DFT results

With r2SCAN+rVV10, we obtain for the band of the antisymmetric C-H stretch of CH3 bonded to O (6 modes per cell) at the reacting site before the step O-Hf(OMe)3* → O-HfH(OMe)2* + H2C=O (earlier: Hf(OMe)4 monomer binds at O-H and loses OMe as MeOH) on (101) surface of α-cristobalite SiO2 with 4.9 Q³ silanols/nm² (supercell cross-section 1.6 nm²) (remark: not checked against measurements) an IR intensity per cell with the field normal to the surface of 41 km/mol.